Compound  System  Method  Remark  C 1s core ionization energy (relative to the vacuum level of the surface with no adsorbate, calibrated using one experimental peak) [eV]
amorphous HfO2 with 6.7 OH per nm²  C atom (bonded to 3 H and Al; one of 2 alike) of intact adsorbed AlHMe2, coverage 0.84 per nm²  HSE06 ΔSCF on r²SCAN+rVV10 geometries  its lab check passed, but had no case like this; one small patch, and a learned potential made the glass  287.75